## chalcopyrite CdGeAs₂ (space group I4̄2d), (110)-oriented surface
DFT (r2SCAN) results
remark: on (110), next to As and Cd
ΔE‡_diss from H₂(g) (r²SCAN): 0.93 eV
EFS(H₂ dissociation, adjacent fragments, r²SCAN): 0.69 eV
transition-state energy ETS for dissociative adsorption of H₂ (r²SCAN): 0.93 eV

## Rb2NaSbSe4 (space group I-42m)
r2SCAN+rVV10 results
formation energy: -0.99 eV atom⁻¹

## PtGaO4 (space group Cmmm)
DFT (r2SCAN) results
remark: the magnetic order is undecided
net magnetization: 0.00 μ_B/atom

## Nb₅S₄ (space group I4/m)
DFT (r2SCAN) results
bulk modulus: 143 GPa

## Hg(SCN)2 (space group C2/m)
optB86b-vdW results
formation energy: 0.30 eV atom⁻¹
expt.: formation enthalpy = 200.8 kJ/mol, or 0.2973 eV/atom (298.15 K)

## K3Bi2 (space group C2/c), (021) surface
r2SCAN+rVV10 results
specific surface energy: 0.35 J m-2

## Zn₈Mg₁₅PbSe₁₆S₈ (space group P1)
r2SCANh results
calculated energy gap: 2.72 eV

## GeSeS (space group P2₁/c)
DFT (r2SCAN) results
net magnetization: 0.00 μ_B/atom

## PtSr₃P₄ (space group Immm)
DFT-PBEsol results
calculated density: 5.12 g cm⁻³
ΔE vs. competing phases: 42 meV per atom
DOS(EF): 0.23 per eV per atom

## SnTi₁₅Cu₈O₄₀ (space group P1)
hybrid DFT (HSE06) results
formation energy: -2.45 eV atom⁻¹

## alpha-MoMnO₄ (space group C2/m)
r2SCAN+rVV10 results
calculated energy gap: 1.80 eV

## YGa3N4 (space group Cm)
the study of doping limits (r2SCAN, against HSE06's band edges) results
EC − EF at the n-type doping limit: -1.10 eV
p-type Fermi-level pinning energy above the valence-band maximum: 1.05 eV
larger of the n-type and p-type doping limits: 1.05 eV